First-principles data

1. a-SiO<sub>2</sub> (4.1 OH/nm²), C atom (in a molecule with no bond to the surface; bonded to 3 H and Hf; C-Hf 2.24 Å) of intact adsorbed HfCp2Me2, adsorbed at an areal density of 0.69/nm²: PBEsol ΔSCF on r²SCAN+rVV10 geometries (remark: its lab check passed, but had no case like this; one small patch, and a learned potential made the glass; the surface is metastable, as it has a lower form) binding energy E<sub>b</sub> of the carbon 1s level with respect to the vacuum level of the surface without adsorbates (calibrated to one measured line) 288.02 eV